As1 B3 N2 [P3m1, no. 156], neutral $\mathrm{B_{As}}$ center (site 1 of 2), 48-atom cell, from the pure elements by PET-MAD-S 1.6 (machine-learned potential) → energy of formation -2.64 eV
Cr3 V2 [I4/mmm, no. 139], neutral $\mathrm{Cr_{V}}$ center, 25-atom cell, V-rich by PBEsol → energy of formation 0.28 eV
As1 Ga5 In1 Sb5 [P2, no. 3], neutral $\mathrm{As_{Sb}}$ center (site 2 of 3), 24-atom cell, from the pure elements by LDA (remark: doubtful: it includes the strain energy of another functional's geometry) → energy of formation 0.00 eV
La2 Ni1 Pd4 Sb3 [P$\bar{4}$m2, no. 115], neutral $\mathrm{Ni_{Sb}}$ center (5-fold site), 30-atom cell, from the pure elements by SevenNet-l3i5 (machine-learned potential) → energy of formation 1.95 eV
Zr4Au3In [P4/mmm], neutral In-on-Zr antisite, 32-atom cell, from the pure elements by HSE06 (remark: doubtful: it includes the strain energy of another functional's geometry) → energy of formation 0.14 eV
Sr3Ti2SnO9 [P-3m1], neutral Sr vacancy (site 2 of 2), 30-atom cell, from the pure elements by revTPSS (remark: doubtful: it includes the strain energy of another functional's geometry) → energy of formation 9.02 eV
Sc1 Te1 Y1 [P4/nmm, no. 129], neutral $\mathrm{Sc_{Y}}$ center, 24-atom cell, from the pure elements by PBEsol → energy of formation 0.46 eV
PdAu4Ag5 [P4/mmm], neutral Pd-on-Au antisite (site 2 of 2), 40-atom cell, from the pure elements by PBEsol → energy of formation -0.18 eV
Ge4 Ir1 Pt3 [Pm, no. 6], neutral $\mathrm{V_{Pt}}$ center (site 1 of 3), 32-atom cell, from the pure elements by r2SCAN-L (remark: doubtful: it includes the strain energy of another functional's geometry) → energy of formation 0.91 eV
As2 In4 P1 Sb1 [P$\bar{4}$2m, no. 111], neutral $\mathrm{V_{P}}$ center, 32-atom cell, from the pure elements by r²SCAN → energy of formation 2.44 eV
HfPt2S3Se3 [P3m1], neutral Se vacancy (site 1 of 3), 36-atom cell, from the pure elements by HSE06+D3(BJ) (remark: doubtful: it includes the strain energy of another functional's geometry) → energy of formation 2.72 eV
Ge1 Hf1 Ti1 [P4/nmm, no. 129], neutral $\mathrm{V_{Hf}}$ center, 24-atom cell, from the pure elements by r²SCAN → energy of formation 4.01 eV